First-principles data

At the DFT (r2SCAN) level, neutral antisite sulfur on the selenium sublattice (S_Se) (site 3 of 3) in trigonal S5 Se3 V1 W3 (P3m1, #156) (supercell of 36 atoms) shows an electronic density of states near the Fermi level (within about 0.4 eV) of 0.101 states/eV per atom, a spin polarization P close to the Fermi level of -41.17 %, a total spin moment per cell of 2.905 Bohr magnetons and a maximum local spin moment of 0.971 Bohr magnetons.
At the DFT-PBEsol level, hcp Al (P63/mmc) shows an electronic density of states near the Fermi level (within about 0.2 eV) of 0.411 states/eV per atom and a mean Fermi speed of 15.07 10⁵ m/s.
According to EAM (force field), a (100) slab of orthorhombic Co-Cu compound Co₅Cu₂ (Immm, #71) (4.9 Å thick) has an E_surf of 2.1 J/m2.
At the DFT (r2SCAN) level, La2MnRh3Sb4 (C222) shows a cell parameter a of 6.447 Å, a lattice constant b of 6.458 Å and a unit cell dimension c of 10.68 Å.
According to DFT-PBEsol, monoclinic MgSnPb₃Se₅ (magnesium tin lead selenide) (Cm, #8) has a mixing enthalpy with respect to C2/m MgPb₄Se₅ and C2/m MgSn₄Se₅ of 0.160 meV/atom.
According to r2SCAN+SOC, a (100) slab of tetragonal Zr-Rh-Au compound ZrRhAu (I4mm, #107) (8.5 Å thick) (remark: doubtful: it includes the strain energy of another functional's geometry) has an E_surf of 2.1 J/m2.
At the DFT (r2SCAN) level, phosphorus incorporated on the nitrogen sublattice (PN) (site 4 of 6) in orthorhombic Sc₂In₃AlN₆ (scandium indium aluminum nitride) (Pmm2, #25) (substitution level 1/12) shows a substitution energy of 2.8 eV.
At the DFT (r2SCAN) level, Sc4Pd2Al (R-3m) shows a cell parameter a of 4.672 Å and a unit cell dimension c of 22.28 Å.
According to DFT (r2SCAN), the (11-20) surface of MgYCuP2 (P3m1) (8.0 Å film) has an E_vac − E_VBM of 3.9 eV.
At the hybrid DFT (HSE06) level, a neutral Ba vacancy (4-fold site) in Ba5As2 (P-1) (28-atom cell, As-rich) (remark: doubtful: it includes the strain energy of another functional's geometry) shows a ΔE_f of -0.2 eV.
At the AM05 level, the (11-20) surface of LiLuSTe (P3m1) (6.1 Å film) (remark: doubtful: it includes the strain energy of another functional's geometry) shows an E_surf of 0.7 J/m2.
According to PBEsol+SOC, a (112̄0) slab of rhombohedral KGdS₂ (potassium gadolinium sulfide) (R3̄m, #166) (4.0 Å thick) has a maximum local spin moment of 6.754 Bohr magnetons and a maximum absolute m_orb over all atomic sites of 0.028 Bohr magnetons.
According to r2SCAN+SOC, a neutral silicon vacancy (VSi) in tetragonal C2 Si1 Ta1 (P4̄m2, #115) (32-atom host supercell, chemical potentials taken from the elemental phases) has a ΔE_f of 5.2 eV.
At the optB88-vdW level, a neutral potassium vacancy (VK) (3-fold site) in KSbO3-type KBiO₃ (60-atom host supercell, chemical potentials taken from the elemental phases) shows a ΔE_f of 4.9 eV.
According to DFT (r2SCAN), monoclinic ordered Hf₀.₅Zr₀.₅Ir₃Ge₄ (Cm, #8) has a mean Zr–neighbor distance (10 nearest neighbors) of 2.828 Å and a mean Hf–neighbor distance (10 nearest neighbors) of 2.811 Å.
At the MACE-MPA-0 (machine-learned potential) level, cadmium incorporated on the aluminum sublattice (CdAl) (14-fold site) in orthorhombic Ru-Pt-Al compound Ru₂PtAl₃ (Cmmm, #65) (substitution level 1/12) shows a substitution energy of 2.7 eV.